Calculated properties

SrZrO<sub>3</sub> (Pnma, no. 62)
functional: diffusion Monte Carlo on cohesion (with LDA's fixed nodes)
DMC atomization energy per atom: 6.86 eV atom⁻¹

tetragonal LuO(OH)
functional: r2SCAN+D4
calculated direct band gap: 5.49 eV

Cu2FeSiSe4 (I-42m)
functional: HSE06
calculated direct band gap: 2.07 eV

ordered CuGa<sub>0.5</sub>Al<sub>0.5</sub>S<sub>2</sub> (P-42c, no. 112)
functional: HSE06
calculated E<sub>g</sub>: 2.20 eV

SnBrCl (R-3, no. 148)
functional: r2SCAN+rVV10
heat of formation: -0.96 eV atom⁻¹

YNbO4 (P2/c), gap: HSE06, wavelength: 589, thickness: 500
functional: r2SCAN with independent particles and HSE06's gap, at 589 nm
refractive index at 589 nm (for photon energies below the direct gap): 2.15
birefringence at 589 nm (if below the direct band gap): 0.137

NaBH<sub>4</sub> (Ama2, no. 40)
functional: r²SCAN
total magnetic moment per atom: 0.00 μB per atom

rhombohedral BiFeO<sub>3</sub>
functional: r2SCAN+U
maximum magnetic moment on an individual atom: 3.90 μ_B
spontaneous magnetization: 0.00 T
energy of the lowest non-ferromagnetic order relative to the ferromagnetic state: -210 meV per magnetic atom
measured: ordered moment 3.7 μB (perovskite, for Fe, neutron diffraction); BiFeO3 (R3c): saturation magnetisation 0.0013 T (298 K, approximate, epitaxial film of an antiferromagnet)